{"compound": "tungsten disilicide", "space_group": "I4/mmm, #139", "system": "randomly distributed substitutional B on Si sites, 12.2 defects per 100 lattice sites, i.e. 18% of the Si sublattice", "method": "r2SCAN on PBEsol geometries", "rough proportion of the projected density of states (PDOS) at the Fermi energy due to tungsten [%]": 91, "rough proportion of the projected density of states (PDOS) at the Fermi energy due to silicon [%]": 7, "rough proportion of the projected density of states (PDOS) at the Fermi energy due to boron [%]": 3}